compound	system	method	remark	E_vac(with adsorbate) − E_vac(without adsorbate) [eV]
amorphous InGaZnO4 with 6.9 OH per nm²	intact adsorbed RuCp2, coverage 0.86 per nm²	r2SCAN on r2SCAN+rVV10 geometries	one small patch, and a learned potential made the glass; the surface is metastable, as it has a lower form	-0.31
α-cristobalite SiO2(101) with 4.9 single silanols per nm²	adsorbed product of the step O-H* + PO(OMe)3 → O-PO(OMe)2* + MeOH, coverage 0.61 per nm²	r2SCAN on r2SCAN+rVV10 geometries	the product may have lower forms	-0.18
aminated (001) surface of monoclinic HfO2 with 3.8 bridging NH2 and 3.8 bridging OH groups per nm²	reacted Hf(NMe2)4 (turned into C8H25HfN4 (with H from the slab, on N and O)), coverage 0.95 per nm²	r2SCAN on r2SCAN+rVV10 geometries	the surface is metastable, as it has a lower form; other products may be lower	-0.05
Si(111), with one H on each top Si atom	intact adsorbed BH3, coverage 0.87 per nm²	r2SCAN on r2SCAN+rVV10 geometries	-	0.33
bare rutile TiO2(110)	adsorbed product of the step H2O → OH* + H* (H2O dissociates at a bond to H), coverage 0.87 per nm²	r2SCAN on r2SCAN+rVV10 geometries	the product may have lower forms	-0.50
bare monoclinic ZrO2(-111)	reacted tBuOH (split into C4H9O (on Zr) and H (on O)), coverage 0.75 per nm²	r2SCAN on r2SCAN+rVV10 geometries	other products may be lower	-0.26
dimerized (100) face of Si0.5Ge0.5, each dimer carrying OH on its silicon atom and H on its germanium atom, with the OH groups zigzagging from side to side along the row	reacted F2 (split into 2 × F (on Si)), coverage 0.82 per nm²	r2SCAN on r2SCAN+rVV10 geometries	one random arrangement of the alloy; other products may be lower	0.45